Crystal  Case  Method  Remark  Arrhenius activation energy for desorption of the gaseous product at 250 °C [eV]  log10(k$_{des}$/s⁻¹) of the gaseous product at 250 °C
amorphous Si3N4 with 4.3 NH2 and 4.3 NH per nm²  reaction NH2* + phenol → OPh* + NH3, 1.16 nm² cell, gas at 10 Pa  transition-state theory on rev-vdW-DF2//r2SCAN+rVV10  not checked against measurements; its edge-sharing tetrahedra may be unusually reactive; one patch of a glass that a learned potential made; the slab has a lower form; with estimated vibrations  0.42  12.2